Q: What does HSE give for a substitutional La impurity at the Zr site complexed with a substitutional Y impurity at the Zr site in HfZrO4 in Pc, monoclinic (polar orthorhombic phase, Hf and Zr in alternate (001) planes, charge -1, spin 1/2, about C1 symmetry, nucleus: Hf with 7 O at 2.03 to 2.26 Å, 2.06 Å from the atom with the most spin) (remark: this charge is never the stable one)?
A: The integrated spin magnetization in the atom's Voronoi volume is -0.013 electrons, the atomic s spin population ρ_s (PAW sphere) is -0.001 electrons, the p-orbital spin population in the atom's PAW sphere is -0.001 electrons and the integrated d spin density inside the atomic PAW sphere is -0.013 electrons.